Task: estimate the r2SCAN result for a (100)-oriented film of ZrPd$_{2}$Cu (~8 Å thick ({110} of the parent tetragonal lattice), outermost Cu replaced by Ag).
Answer: WF 4.2 eV

Task: estimate the r2SCAN result for a neutral O monovacancy in LiO (space group P4$_{2}$/mnm, No. 136) (supercell of 32 atoms).
Answer: max. displacement of host atoms 0.731 angstrom

Task: estimate the HSE06 result for a (110)-oriented RuPdGa$_{2}$ surface (space group Fm$\bar{3}$m, No. 225) (8.5 Å slab).
Answer: density of states within about 0.2 eV of the Fermi energy 0.328 states/eV per atom

Task: estimate the PBEsol result for a Ba dopant on a La site in fergusonite LaNbO$_{4}$ (space group C2/c, No. 15) (1 out of 4).
Answer: cell length a 7.955 angstrom, lattice constant b 11.54 angstrom, unit cell dimension c 5.665 angstrom and average bond length at the dopant site (8 nearest neighbors) 2.657 angstrom

Q: What does r2SCAN50 give for a neutral Nb monovacancy in ScSi$_{2}$NbO$_{8}$ (space group I$\bar{4}$, No. 82) (supercell of 48 atoms) (remark: doubtful)?
A: The calculated largest E$_{g}$ near the Fermi energy is 3.288 eV.

Q: What does rVV10 give for a Mg dopant on an In site in InGaSe$_{3}$ (space group P2$_{1}$/m, No. 11) (1 out of 8)?
A: The cell length a is 6.938 angstrom, the lattice constant b is 3.949 angstrom, the unit cell dimension c is 10.61 angstrom, the average bond length at the dopant site (5 nearest neighbors) is 2.708 angstrom and the per-atom volume change ΔV/V$_{0}$ is -1.417 %.

Q: What does r2SCAN+D3(BJ) give for a (110)-oriented Zr$_{3}$TiMo$_{2}$N$_{6}$ surface (space group C2/m, No. 12) (8.9 Å slab)?
A: The surface energy per unit area is 1.9 J m-2.

Q: What does PET-MAD-S 1.6 (machine-learned potential) give for neutral Ta on the Ge site in Ta$_{4}$AlGe (space group I422, No. 97) (pure-element reservoirs, 24-atom supercell)?
A: The defect formation energy is 3.6 eV.

Q: What does LDA give for a (100)-oriented ZrAg$_{2}$ surface (space group I4/mmm, No. 139) (7.0 Å slab)?
A: The calculated E$_{g}$ is 0.0 eV.

Q: What does r2SCAN give for a neutral Cu-on-Ir antisite in Ir4Cu3O12 (space group Im-3) (38-atom cell)?
A: The density of states within about 0.4 eV of the Fermi energy is 0.661 states/eV per atom.

Q: What does vdW-DF3-opt2 give for a neutral Ge monovacancy in ZrTiGe$_{2}$Te$_{2}$ (space group P4mm, No. 99) (pure-element reservoirs, 24-atom supercell)?
A: The defect formation energy is 1.6 eV.

Task: estimate the r2SCAN+rVV10 result for BaTl2S2 (space group R-3m).
Answer: mean atomic volume 31 A^3/atom

Task: estimate the r2SCAN result for Ni$_{3}$Cu (space group C2/m, No. 12).
Answer: density of states within about 0.4 eV of the Fermi energy 0.970 states/eV per atom, spin polarisation near the Fermi level -68.09 % and max. atomic spin moment m$_{s}$ 0.704 Bohr magnetons

As measured, undoped LuPO4 (I41/amd) has a band gap of 8.27 eV (approximate value).
Q: What does HSE06 give for a neutral O monovacancy in LuPO$_{4}$ (space group I4$_{1}$/a, No. 88) (supercell of 24 atoms)?
A: The calculated largest E$_{g}$ near the Fermi energy is 5.469 eV and the calculated highest occupied to lowest unoccupied eigenvalue gap is 5.469 eV.

Q: What does HSE06 give for neutral Rh on the vanadium site in Hf$_{2}$V$_{3}$Rh (space group R$\bar{3}$m, No. 166) (pure-element reservoirs, 24-atom supercell) (remark: doubtful: it includes the strain energy of another functional's geometry)?
A: The defect formation energy is -1.2 eV.

Task: estimate the HSE03 result for a (001)-oriented Ca$_{2}$AsH surface (space group P4/nmm, No. 129) (8.1 Å slab).
Answer: ionisation energy 3.3 eV

Task: estimate the GW (G₀W₀@r2SCAN) result for the (010) surface of PbS2 (space group Pnnm) (10.5 Å film).
Answer: calculated E$_{g}$ (direct) 1.674 eV

Task: estimate the HISS result for a Hf dopant on a Sc site (site 3 of 3) in Sc$_{2}$Se$_{3}$ (space group R$\bar{3}$, No. 148) (1 out of 16) (remark: doubtful).
Answer: cell spin magnetic moment 1 Bohr magnetons

Task: estimate the r2SCAN+rVV10+SOC result for Hf$_{3}$ZrC$_{4}$ (space group P4/mmm, No. 123) (remark: doubtful: it includes the strain energy of another functional's geometry).
Answer: ΔH$_{f}$ -1.1 eV per atom

Q: What does HISS give for a neutral Pt monovacancy in ZrPtGa (space group P6$_{3}$/mmc, No. 194) (supercell of 36 atoms)?
A: The density of states within about 0.4 eV of the Fermi energy is 0.445 states/eV per atom.

Task: estimate the HSE06 result for a (010)-oriented Hg$_{2}$Zn$_{2}$STe$_{3}$ surface (space group Cm, No. 8) (8.7 Å slab).
Answer: surface energy per unit area 0.1 J m-2

Task: estimate the GAM result for a (100)-oriented InGaNSb surface (space group Pmn2$_{1}$, No. 31) (7.6 Å slab) (remark: doubtful: it includes the strain energy of another functional's geometry).
Answer: surface energy per unit area 0.1 J m-2

Task: estimate the MGGAC result for CaCoSb$_{2}$ (space group P4/nmm, No. 129).
Answer: magnetization M 0.4 μB per atom

Task: estimate the TM result for LiZrCoGe (space group F$\bar{4}$3m, No. 216).
Answer: calculated largest E$_{g}$ near the Fermi energy 1.193 eV and calculated highest occupied to lowest unoccupied eigenvalue gap 1.193 eV